Compound & Symmetry & Functional & Volume [A^3/atom] \\
\hline
UIrPtAlSi & P4/nmm & r2SCAN & 18 \\
CaTiO2(OH)2 & Fdd2 & r²SCAN+rVV10 & 9 \\
ordered Hg0.5Cd0.5Te & Pmn21 & r²SCAN+rVV10 & 33 \\
LiMgSbO4 & C2/m & r2SCAN & 11 \\
Ni8Rh3Pd2H5 & C2/m & r2SCAN & 9 \\
K2AuAs & Cmcm & r2SCAN & 29 \\
ThNH & P63/mmc & HSEsol & 12 \\
LaSeS & C2/m & r2SCAN & 28 \\
Cs4Pb4Sn5 & I4mm & r2SCAN & 47 \\
RbPF6 & Cmc21 & r2SCAN & 16 \\
TiWO4 & I41md & r²SCAN+U & 11 \\
(N3S4)(HSO4) & P1 & r2SCAN & 17 \\